Computed values

Calculations on the (Mg_Al–Zr_Al) defect complex in alpha-aluminium oxide in R-3c (charge -1, spin 1/2, about C1 symmetry, nucleus: Mg with 6 O at 1.92 to 2.13 Å, part of the defect, 2.83 Å from the atom with the most spin) with DD-PBE0 on HSE06 geometries yield a quadrupole coupling eQVzz/h of ²⁵Mg of -4.47 MHz and a net spin on the atom (in its Voronoi cell) of 0.004 electrons. With r2SCAN with half a core hole, we obtain for an O atom (of a hydroxyl; neighbours Ga at 2.05 Å (which has 6 O), In at 2.26 Å (5 O), In at 2.34 Å (6 O); H at 0.991 Å; 0.99 Å from the defect) at interstitial H (charge +1; as a hydroxyl; nearest metals Ga at 2.7 Å, In at 2.7 Å, In at 2.8 Å, In at 2.9 Å and In at 3.0 Å) in amorphous indium gallium zinc oxide with an atomic ratio of In:Ga:Zn = 4:1:1 (1 eV broadening, energy scale calibrated to ZnO's measured peak) (remark: not checked against measurements; a learned potential made the glass; includes a lasting rearrangement of the glass) a peak cross-section of the O K-edge absorption (1st of 4 peaks) of 0.73 Mb, a peak cross-section of the O K-edge absorption (2nd of 4 peaks) of 0.89 Mb, a peak cross-section of the O K-edge absorption (3rd of 4 peaks) of 1.10 Mb and a peak cross-section of the O K-edge absorption (4th of 4 peaks) of 1.17 Mb.